| Crystal | Space group | System | Theory | Result |
|---|---|---|---|---|
| Ni4CaAs4 | P4/mmm, no. 123 | - | r2SCAN+rVV10 | enthalpy of formation -0.43 eV per atom |
| Ga2BaGeS6 | P1, no. 1 | - | r2SCANh | cell volume per atom 23.6 Å³ per atom |
| Ag3AsSe3 | R3c, no. 161 | - | r2SCAN+rVV10 | density 6.57 g/cm^3; energy relative to competing phases 19 meV per atom; cohesive energy E_c 3.07 eV per atom |
| Ir2Ta5B12 | Immm, no. 71 | no spin | DFT (PBE) | density 13.13 g/cm^3; cohesive energy E_c 7.41 eV per atom; electronic DOS g(E_F) 0.26 per eV per atom |
| PbHfF6 | P21/m | - | HSE06 hybrid DFT | computed lowest direct bandgap 7.09 eV |
| FeMnCl6 | P3_1, no. 144 | - | r2SCAN+U+rVV10 | enthalpy of formation -1.07 eV per atom |
| InCo4Se4 | Cmmm, no. 65 | - | r2SCAN meta-GGA | magnetization M 0.00 Bohr magnetons per atom |
| Mo2WSe6 | Cmcm, no. 63 | - | HSE06 hybrid DFT | computed electronic band gap 1.47 eV |